GeGa2Te4 in R-3m / LDA (remark: without LO-TO splitting) / maximum zone-center phonon frequency (no LO-TO splitting): 172 cm⁻¹